With LAK ΔSCF on r2SCAN geometries, we obtain for an In atom (with a share of the trapped electrons; neighbours O at 2.11, 2.26, 2.28 and 2.52 Å; nearest metal Ga at 2.64 Å; 2.87 Å from the defect) at interstitial H (charge -1; as a hydroxyl; nearest metals Ga at 2.4 Å, Ga at 2.4 Å, In at 2.6 Å, In at 2.7 Å and In at 2.9 Å) in amorphous InGaZnO4 generated with a cooling rate of 3 K/ps (remark: not checked against measurements; a learned potential made the glass; metals trap two of the electrons, and in HSE06 such forms are almost never as stable as charge +1; without the cell's charged background, about 0.2 eV higher per unit of positive charge) an In 3d core-level binding energy shift relative to the In average in the defect-free film of -0.33 eV.